Computed values

Ga3VO7 (R3m, #160), Ge_{Ga} defect, 1 in every 9 substituted; r2SCAN (remark: doubtful: two programs disagree under PBEsol); largest atomic spin magnetic moment: 0.927 Bohr magnetons
NaAuSe2 (P21/c, #14), (010)-oriented surface, 12.5 Å thick layer; rMS-RPBEl (remark: doubtful: it includes the strain energy of another functional's geometry); specific surface energy: 0.59 J/m²
PbS2 (Pa-3); r2SCAN; atomic volume: 27.7 A^3/atom
Ba2Rh (P-3m1), (11-20) surface, 6.6 Å film; PBEsol; work function Φ: 2.27 eV
chalcopyrite cadmium tin diphosphide (I-42d, #122), Hg_{Cd} defect, 1 in every 8 substituted; r2SCAN+D3(BJ); substitution energy E_sub: 0.64 eV
HfPd8Al2 (Immm, #71), (001)-oriented surface, 18.2 Å thick layer; SOGGA; work function Φ: 4.75 eV
FeIr3Ga2 (P4/mmm, #123), (101)-oriented surface, 11.4 Å thick layer; mBEEF (remark: doubtful: it includes the strain energy of another functional's geometry); specific surface energy: 2.38 J/m²
MgZr, (001) film, about 10 Å thick ({100} on the underlying cubic axes), with Ag for the outermost Mg; LDA (remark: doubtful); DOS near EF (about ±0.2 eV): 0.440 states/eV per atom
Cd7S4Se3 (R3, #146); HSE03; calculated largest gap near EF: 0.531 eV; calculated gap between the highest occupied and lowest unoccupied levels: 0.531 eV
Na2Li2IrO4 (C2/m, #12); LDA; largest atomic spin magnetic moment: 0.581 Bohr magnetons
CsSnSb (P63mc, #186), Bi_{Sb} defect, 1 in every 8 substituted; r2SCAN; unit cell dimension a: 4.529 Å; unit-cell parameter c: 14.27 Å; doped-site bond distance d_avg, averaged over the 3 nearest neighbours: 3.010 Å; atomic volume change ΔΩ/Ω0: 0.621 %
SrO3 (Aea2, #41), (100)-oriented surface, 11.7 Å thick layer; r2SCAN+D3(BJ); calculated Eg (direct): 2.860 eV